| crystal | system | method | remark | result |
|---|---|---|---|---|
| Zn2SnO4 (P4122) with W on 25% of the Sn sites (3.1×10²¹ cm⁻³) | periodic array of neutral dopants, at the undoped r2SCAN lattice | r2SCAN | not checked against measurements | mean linear lattice strain if the cell were freed -0.055 %; lattice strain along c if the cell were freed 0.382 %; lattice strain perpendicular to c if the cell were freed -0.273 %; linear lattice strain per dopant density -0.18 Å³; calculated change in the band gap from the dopants' lattice strain alone -0.007 eV |
| 2H-MoTe2 (P63/mmc) with N on 2.08% of the Te sites (5.4×10²⁰ cm⁻³) | bulk layered crystal, periodic array of neutral dopants, at the undoped r2SCAN+rVV10 lattice | r²SCAN+rVV10 | not checked against measurements | mean linear lattice strain if the cell were freed -0.229 %; lattice strain along c if the cell were freed -0.002 %; lattice strain perpendicular to c if the cell were freed -0.343 %; linear lattice strain per dopant density -4.24 Å³; calculated change in the band gap from the dopants' lattice strain alone 0.009 eV |
| 2H-MoSe2:F (P63/mmc, [F] = 3.2×10²⁰ cm⁻³, 1% of Se sites) | bulk layered crystal, periodic array of neutral dopants, at the undoped r2SCAN+rVV10 lattice, site symmetry m | r²SCAN+rVV10 | not checked against measurements; another form is close in energy, and other methods may prefer it | mean linear lattice strain if the cell were freed -0.054 %; lattice strain along c if the cell were freed 0.000 %; lattice strain perpendicular to c if the cell were freed -0.081 %; linear lattice strain per dopant density -1.67 Å³; calculated change in the band gap from the dopants' lattice strain alone 0.001 eV |
| P-4m2 phase of InAlP2 with magnesium substituted for 6.25% of its aluminum atoms (6.8×10²⁰ dopants per cm³) | neutral dopants arranged periodically in an ordered alloy, cell fixed to the undoped r2SCAN cell | r2SCAN | not checked against measurements | mean linear lattice strain if the cell were freed 0.183 %; lattice strain along c if the cell were freed 0.239 %; lattice strain perpendicular to c if the cell were freed 0.155 %; linear lattice strain per dopant density 2.69 Å³; calculated change in the band gap from the dopants' lattice strain alone 0.007 eV |
| InAlP2 (P-4m2) containing 1.4×10²¹ Ge atoms/cm³ in place of 12.5% of the Al atoms | neutral dopants arranged periodically in an ordered alloy, cell fixed to the undoped r2SCAN cell | r2SCAN | not checked against measurements | mean linear lattice strain if the cell were freed 0.255 %; lattice strain along c if the cell were freed 0.042 %; lattice strain perpendicular to c if the cell were freed 0.362 %; linear lattice strain per dopant density 1.88 Å³; calculated change in the band gap from the dopants' lattice strain alone 0.024 eV |
| InGaZnO4 (R3m) with Tl on 11.1% of the Zn sites (1.4×10²¹ cm⁻³) | crystal with Ga and Zn in separate layers, periodic array of neutral dopants, at the undoped r2SCAN lattice | r2SCAN | not checked against measurements | mean linear lattice strain if the cell were freed 0.596 %; lattice strain along c if the cell were freed 1.107 %; lattice strain perpendicular to c if the cell were freed 0.340 %; linear lattice strain per dopant density 4.37 Å³; calculated change in the band gap from the dopants' lattice strain alone -0.082 eV |
| 3C-SiC (F-43m) with Cd on 3.12% of the C sites (1.5×10²¹ cm⁻³) | periodic array of neutral dopants, at the undoped r2SCAN lattice | r2SCAN | not checked against measurements | mean linear lattice strain if the cell were freed 0.989 %; linear lattice strain per dopant density 6.54 Å³; calculated change in the band gap from the dopants' lattice strain alone 0.019 eV |
| heavily tin-doped InN (P63mc, 6.25% of the indium replaced, 2.0×10²¹ dopant atoms/cm³) | periodically doped with neutral impurities, r2SCAN cell parameters from before doping | r2SCAN | not checked against measurements | mean linear lattice strain if the cell were freed 0.131 %; lattice strain along c if the cell were freed 0.311 %; lattice strain perpendicular to c if the cell were freed 0.041 %; linear lattice strain per dopant density 0.66 Å³ |
| ZnO (P63mc) with H on 1.39% of the O sites (5.9×10²⁰ cm⁻³) | periodic array of neutral dopants, at the undoped r2SCAN lattice | r2SCAN | not checked against measurements | mean linear lattice strain if the cell were freed 0.056 %; lattice strain along c if the cell were freed 0.156 %; lattice strain perpendicular to c if the cell were freed 0.006 %; linear lattice strain per dopant density 0.95 Å³; calculated change in the band gap from the dopants' lattice strain alone -0.004 eV |